First-principles data

crystal, case, functional, remark, ⁶⁷Zn quadrupolar coupling constant C_Q [MHz]
non-crystalline InGaZnO₄, "Zn atom (bonded to 5 O at 1.97 to 2.29 Å), defect-free, quenched sample 3", LAK on r2SCAN geometries, such values missed their lab check; a learned potential made the glass, -14.9